First-principles data

r2SCAN ΔSCF on r2SCAN+rVV10 geometries predicts that a surface O atom (bonded to O and 3 Hf; 2.2 Å below the adsorbate-free surface's top heavy atom) beside reacted F2 (split into 2 × F (on Hf)) on hydroxylated (001) face of monoclinic-phase HfO2 bearing 7.6 bridging OH groups per square nanometer (coverage 0.95 per nm²) (remark: its lab check passed, but had no case like this; other products may be lower; less sure, as electrons probably drifted into a level that the hole pulls down) has an O 1s binding energy (referenced to the vacuum level of the adsorbate-free surface, calibrated to one measured line) of 537.48 eV, a ΔBE(O 1s) vs. the substrate peak of 2.18 eV and a final-state term of ΔE_B(O 1s) relative to the substrate peak of 0.07 eV.
PBEsol ΔSCF on r2SCAN+rVV10 geometries predicts that a surface O atom (bonded to H and 2 Al; donating an H bond to O; 3.4 Å below the adsorbate-free surface's top heavy atom) beside intact adsorbed Hf(MeCp)2Me(OMe) on am-Al2O3 with a surface OH concentration of 7.2 per nm² (coverage 0.45 per nm²) (remark: its lab check passed, but had no case like this; one small patch, and a learned potential made the glass; the surface is metastable, as it has a lower form; a bond of the surface opens) has an O 1s binding energy (referenced to the vacuum level of the adsorbate-free surface, calibrated to one measured line) of 536.79 eV and a ΔBE(O 1s) vs. the substrate peak of 0.75 eV.
r2SCAN ΔSCF on r2SCAN+rVV10 geometries predicts that a surface O atom (bonded to 3 Zr, and to Si of the adsorbate; 1.1 Å below the adsorbate-free surface's top heavy atom) beside intact adsorbed SiH2(NEt2)2 on hydroxylated (-111) face of monoclinic-phase ZrO2 bearing 4.5 bridging OH groups per square nanometer (coverage 0.75 per nm²) (remark: its lab check passed, but had no case like this; a bond of the surface opens) has an O 1s binding energy (referenced to the vacuum level of the adsorbate-free surface, calibrated to one measured line) of 535.26 eV, a ΔBE(O 1s) vs. the substrate peak of 0.60 eV, an O 1s BE shift from the substrate line (initial-state part only) of 0.28 eV and a final-state term of ΔE_B(O 1s) relative to the substrate peak of 0.32 eV.
HSE06 ΔSCF on r2SCAN+rVV10 geometries predicts that an O atom (in C4H12NO3Si; bonded to O and Si) of the adsorbed product of the step O-SiMe2(NMe2)* + O3 → O-SiMe(NMe2)(OOOMe)* (earlier: SiMe2(NMe2)2 binds at O-H and loses NMe2 as HNMe2) on α-cristobalite SiO2(101) with 4.9 single silanols per nm² (coverage 0.61 per nm²) (remark: its lab check passed, but had no case like this; the product may have lower forms; less sure, as electrons probably drifted into a level that the hole pulls down) has an O 1s binding energy (referenced to the vacuum level of the adsorbate-free surface, calibrated to one measured line) of 538.00 eV and a ΔBE(O 1s) vs. the substrate peak of 0.05 eV.
HSE06 ΔSCF on r2SCAN+rVV10 geometries gives an O atom (bonded to C, and to 2 Zn of the surface) of intact adsorbed acetic acid on wurtzite ZnO(10-10) fluorinated to 11.9 F/nm² (coverage 0.75 per nm²) (remark: its lab check passed, but had no case like this; the surface is metastable, as it has a lower form) an O 1s binding energy (referenced to the vacuum level of the adsorbate-free surface, calibrated to one measured line) of 538.85 eV and a ΔBE(O 1s) vs. the substrate peak of 1.61 eV.